Crystal, Symmetry, Case, Functional, Remark, Result
dissociation of adsorbed Zr(CH3C(CH2)CH3)I3 into adsorbed ZrI3 and adsorbed CH3C(CH2)CH3 on Al-terminated D023-ZrAl3(110), -, -, RPBE//rev-vdW-DF2, this method puts whole depositions too far uphill, ΔE_rxn (species adsorbed separately) -0.10 eV
clean AlAs(110) slab, -, "band of the antisymmetric deformation of CH3 bonded to C (6 modes per cell) at the reacting site after the step AsH2C(CH3)3(g) → AsHC(CH3)3* + H* (at two bonded surface atoms (bare Al and bare As)), 1.4 nm² cell", rev-vdW-DF2, not checked against measurements; the product may have lower forms, IR band intensity per simulation cell (electric field along the surface normal) 5.1 km/mol
bare Cu(100), -, "ordered monolayer of the alcohol C4H10O (R-OH → RO* + ½ H2, R = butyl)", optB88-vdW on rev-vdW-DF2 geometries, "not checked against measurements; a small difference, which magnifies errors", reaction energy per additional molecule as coverage goes from 3.94 to 4.51 nm⁻² (negative if favourable) -1.2 eV; reaction energy per additional molecule as coverage goes from 4.51 to 5.26 nm⁻² (negative if favourable) -0.9 eV
gas-phase electron-impact dissociative ionization e + OsOF4 → OsOF3⁺ + F + 2e, -, -, CCSD(T)//ωB97X-D3(BJ), not checked against measurements; some of this molecule's thresholds have a large triples correction, 0 K thermochemical threshold energy 14.31 eV
4H-SiC, P63mc, "O on C's site next to Ti on Si's site, 4H polytype, charge -1, spin 1/2, on the hexagonal site of C and the quasi-cubic site of Si, about Cs symmetry, nucleus: Si with 4 C at 1.84 to 1.91 Å, 3.34 Å from the atom with the most spin, mean of 2 alike", DD-PBE0 on HSE06 geometries, -, Voronoi spin population of the atom 0.007 electrons
InP, -, "Au dopant on an In site, charge +1, spin 3/2, about Td symmetry", PBEsol on HSE06 geometries, the ground state is unsure; a mean over unlike nuclei or directions; not a gapped ground state in this method, summed spin population Σρ(Au) 0.39 electrons; summed spin population Σρ(In) 0.32 electrons; summed spin population Σρ(P) 2.30 electrons
cubic BN, -, "Mn dopant on a B site, charge -1, spin 5/2, about Td symmetry, nucleus: B with 4 N at 1.56 to 1.57 Å, 3.61 Å from the atom with the most spin, mean of 6 alike", r2SCAN on HSE06 geometries, -, ¹¹B nuclear quadrupole coupling eQV_zz/h -0.18 MHz; Voronoi spin population of the atom 0.001 electrons
Pd_2 cluster on the clean GaAs(110) surface, -, -, r2SCAN+rVV10, "this method missed its lab check; reactions weren't searched for, so a lower one may exist", relative energy of the surface-bond-cleaving geometry versus the lowest-lying intact geometry -0.01 eV
the aqueous cleavage of the In-P bond of InCl2(H2O)-PH2 (a cluster model of InP) by acid hydrolysis with H3O⁺, -, "3 further explicit waters, etchant at 1 mol/L, hydrolysis", ωB97M-V/C-PCM//B3LYP-D4, "this method missed its lab check; the metal has fewer neighbors than in many solids, so may react far more easily than its film; the metal may hold too few waters; ωB97M-V's barriers on metals are below measured ones", Gibbs free energy barrier at 25 °C (largest rise from the reactants or any preceding minimum) 59.7 kJ/mol; log10(k_Eyring/s⁻¹) per bond at 25 °C with 1 mol/L etchant 2.3
Sn_i in amorphous Ti37Al27C36, -, "relaxed from the largest voids, mean over sites", PBEsol on r2SCAN geometries, "not checked against measurements; a learned potential made the glass; an estimate, as the glass settled further at some sites", solution energy relative to bulk Sn 1.24 eV
gaseous Rh(SiH3)(CO)3, -, name: tricarbonyl(silyl)rhodium, binary-encounter-Bethe (BEB) theory on G0W0 levels//ωB97X-D3(BJ), not checked against measurements, electron-impact TICS at 10 eV 0.321 Å²; electron-impact TICS at 12 eV 1.34 Å²; electron-impact TICS at 15 eV 3.39 Å²; electron-impact TICS at 20 eV 7.20 Å²; electron-impact TICS at 30 eV 13.3 Å²; electron-impact TICS at 50 eV 18.2 Å²
diamond cubic Si, Fd-3m, "Bi on Si's site next to a vacancy of Si, charge -1, spin 1, about C3v symmetry, nucleus: Si with 4 Si at 2.36 to 2.37 Å, 3.92 Å from the atom with the most spin, mean of 6 alike", r2SCAN on HSE06 geometries, -, Voronoi spin population of the atom 0.029 electrons
5-fold site on the ScF3(100) surface, -, "ligand transfer F* + In(CH3)3 → CH3* + InF(CH3)2, which hands CH3 to a top Sc atom (originally bonded to 5 F), 1.62 nm² cell", ωB97M-V//r2SCAN+rVV10, r2SCAN+rVV10 missed its lab check on barriers; no saddle was found; the product has a lower form, Ea from the adsorbed state 3.56 eV
hydroxylated monoclinic HfO2(-111) with terminal and bridging OH densities of 2.3 and 2.3 nm⁻² respectively, -, "band of the skeletal bend at C bonded to two C and N (mixed with the skeletal bend at CH bonded to two C; skeletal bend at Hf bonded to N and six O; the 3rd highest in wavenumber of 3 such; one mode per cell) at the reacting site after the step OH* + aniline → NHPh* + H2O, 1.3 nm² cell", rev-vdW-DF2, not checked against measurements; the product may have lower forms, IR band intensity per simulation cell (electric field along the surface normal) 0.6 km/mol
the reaction CH3CH2NCH2* → CH2CH2NCH2* + H* on Al-terminated Ni2Al3(10-11), -, -, optB88-vdW//rev-vdW-DF2, not checked against measurements, ΔE_rxn (species adsorbed separately) 0.08 eV
a-InGaZnO4 at a surface coverage of 6.9 OH/nm², -, "reaction O-H* + ZrCl4 → O-ZrCl3* + HCl (first ligand exchange), 1.16 nm² cell", transition-state theory on HSE06-D3(BJ)//r2SCAN+rVV10, r2SCAN+rVV10 missed its lab check on barriers; a higher saddle may lie on the way; one patch of a glass that a learned potential made; other bonds change too; the products lie above the transition state, log10(k/s⁻¹) from the adsorbed state at 100 °C -4.3; log10(k/s⁻¹) from the adsorbed state at 200 °C -0.6; log10(k/s⁻¹) from the adsorbed state at 300 °C 1.8; log10(k/s⁻¹) from the adsorbed state at 400 °C 3.5
Ge, -, "substitutional Co dopant, at the measured lattice, charge -1, spin 1, about C3v symmetry, nucleus: Ge with 4 Ge at 2.45 to 2.47 Å, 3.97 Å from the atom with the most spin, mean of 3 alike", DD-PBE0 on HSE06 geometries, a mean over unlike nuclei or directions; sensitive to the k-mesh; the isotropic part lacks core polarization, isotropic ⁷³Ge hyperfine constant -4.51 MHz; ⁷³Ge axial hyperfine parameter b (defined by A∥ = a + 2b) 0.28 MHz
exchange reaction SiF4(g) + SiH2I2(g) → SiF3I(g) + SiH2FI(g), -, -, transition-state theory with Eckart tunneling on r2SCAN-D4//ωB97X-D3(BJ), not checked against measurements, decadic logarithm of the reaction rate constant in cm³ per molecule per second at 100 °C in the high-pressure limit -36.8; decadic logarithm of the reaction rate constant in cm³ per molecule per second at 200 °C in the high-pressure limit -32.0; decadic logarithm of the reaction rate constant in cm³ per molecule per second at 300 °C in the high-pressure limit -28.9; decadic logarithm of the reaction rate constant in cm³ per molecule per second at 400 °C in the high-pressure limit -26.7
Pd2Al3, P-3m1, "D513 structure, in shear on (11-20) along [0001], other stresses relaxed", RPBE, "the indices depend on the axes' setting, which may be turned 180° about c from the usual one", Cauchy shear stress at 16.4% shear strain 7.38 GPa; Cauchy shear stress at 17.5% shear strain 7.29 GPa; Cauchy shear stress at 21% shear strain 1.78 GPa
polar orthorhombic HfO2 (space group 29) with a cation-site Ti fraction of 12.5%, -, "clamped to the polar phase's (001) plane at -2% biaxial strain, in its own lowest orientation, one quasi-random Hf28Ti4O64 cell", LDA, not checked against measurements, "min(apc, bpc, cpc) 4.838 Å; intermediate pseudo-cubic cell parameter 5.053 Å; longest pseudocubic lattice constant 5.172 Å"
an extra S atom in amorphous WN, -, "in one cell, at the most stable site, with nearby atoms W 2.50, W 2.52, W 2.53, W 2.59, N 2.63, W 2.65, N 2.70, W 2.77, N 2.80 Å away, without zero-point energy", PBEsol on rescaled r2SCAN geometries, not checked against measurements; a learned potential made the glass, "solution energy E_sol at the lowest-energy site (per atom, referenced to triplet S2 gas) -1.29 eV"
Ga3AlP4, P-43m, "Ag dopant on an Al site, an ordered alloy", DD-RSH-CAM, less sure for a partly filled d or f shell, charge-state transition level (0/−) referenced to the VBM 0.58 eV; charge-state transition level (0/−) under the CBM 1.79 eV; charge-state transition level (−/2−) referenced to the VBM 0.98 eV; charge-state transition level (−/2−) under the CBM 1.39 eV
densified amorphous SiO2, -, "reaction Si-O + H2 → Si-H + H-O of one molecule with one Si-O bond, at one 1.62 Å bond picked as typical, with the attacked Si bonded to 4 O, and the leaving O to 2 Si at an angle of 137° to the bond", r2SCAN+rVV10, not checked against measurements; the glass is a bond-switching model, energy of the pre-reaction complex relative to the gas-phase molecule and the bare glass 0.40 eV
a-InGaO (In:Ga = 2:1), -, "Ga atom (bonded to 5 O; 2.37 Å from the defect) at an O vacancy holding two H (charge +2; as one H on metal and a hydroxyl; the missing O was bonded to 1 In and 2 Ga; nearest metals Ga at 1.8 Å, Ga at 2.0 Å, In at 2.6 Å, In at 3.3 Å and In at 3.3 Å)", r²SCAN, such values missed their lab check; a learned potential made the glass; includes a lasting rearrangement of the glass, quadrupole interaction constant C_Q of the ⁷¹Ga nucleus -20.4 MHz; η (EFG) 0.18
GaAl7N8, Cm, "Pd dopant on an Al site, an ordered alloy, on the 2a site with 4 N neighbours at a mean 1.90 Å", HSE06, -, lowest stable net charge -3 e
diffusion of the O self-interstitial along the Σ13 (510)[001] symmetric tilt grain boundary in rock-salt MgO, -, charge -2, PBEsol, the same calculation in r2SCAN missed its lab check; no finite-size charge correction, activation energy for migration along [001] 0.44 eV
reaction Sc(N(CH3)2)3* → Sc(N(CH3)2)2* + N(CH3)2* on Al/Sc-terminated Al3Sc(111) precovered with 15.3 Al per nm², -, 2.03 nm² cell, optB88-vdW//rev-vdW-DF2, "the same calculation in rev-vdW-DF2 missed its lab check on clean surfaces' barriers; the surface itself rearranges; an adsorbed state may be short-lived; only an estimate, as no saddle converged", reaction barrier measured from the adsorbed reactant 0.95 eV
amorphous oxide with a metal composition of In:Ga:Zn = 3:2:1, -, "O atom (bonded to 3 In and 1 Ga at 1.97 to 2.15 Å), defect-free, quenched sample 3", LAK on r2SCAN geometries, "such values missed their lab check; a learned potential made the glass; the sign means little, as η is near 1", C_Q(¹⁷O) -0.83 MHz
HfS2, P-3m1, "1T polytype, in shear on (0001) along [1-100], other stresses relaxed", rev-vdW-DF2, "the same calculation in r2SCAN+rVV10 missed its lab check; the indices depend on the axes' setting, which may be turned 180° about c from the usual one", "τ_ideal (true shear stress, first peak) 0.48 GPa"
a-GaZnO (Ga:Zn = 1:1), -, "O atom (of a hydroxyl; neighbours Zn at 1.96 Å (which has 5 O), Zn at 2.08 Å (4 O); H at 0.970 Å; 0.97 Å from the defect) at interstitial H (charge -1; as a hydroxyl; nearest metals Ga at 2.5 Å, Zn at 2.6 Å, Zn at 2.8 Å, Zn at 2.8 Å and Ga at 3.1 Å)", r²SCAN, "not checked against measurements; a learned potential made the glass; metals trap two of the electrons; includes a lasting rearrangement of the glass; without the cell's charged background, about 0.2 eV higher per unit of positive charge; with the core hole its sign may differ", O 1s XPS binding energy shift (initial-state approximation) referenced to the mean of all O sites in the defect-free film -0.46 eV; initial-state O 1s core-level binding energy shift relative to the same atom in the defect-free structure -0.14 eV
HfN, Fm-3m, Br bound to the Hf vacancy, RPBE on rescaled r2SCAN geometries, "not checked against measurements; the small cell strains the interstitial, raising its energy", base-10 logarithm of the number of vacancies per host atom needed to bind half of the bromine atoms at 100 °C -63.6; base-10 logarithm of the number of vacancies per host atom needed to bind half of the bromine atoms at 400 °C -35.5; base-10 logarithm of the number of vacancies per host atom needed to bind half of the bromine atoms at 800 °C -22.4
the gas-phase oxidative addition Mo(CO)5 + H2S → MoH(SH)(CO)5, -, -, ωB97X-D3(BJ), -, Hirshfeld partial charge on the Mo atom of the first reactant 0.27 e; length of the reacting S–H bond in the second reactant 1.34 Å; Mayer bond order of the reacting S-H bond in the second reactant 0.99; S Hirshfeld charge (reactant 2) -0.13 e